DFT results

Within r2SCAN+rVV10, the band of the bend of OH bonded to Si (mixed with the Si-O stretch of OH bonded to Si; one mode per cell) at the reacting site before the step O-Hf(OMe)3* + H2S → O-Hf(OMe)2(SH)* + MeOH (earlier: Hf(OMe)4 monomer binds at O-H and loses OMe as MeOH) on SiO2(101) (α-cristobalite, 4.9 single silanols/nm²) (1.6 nm² supercell) is found to have a contribution of the assigned motion to the band of 49 %.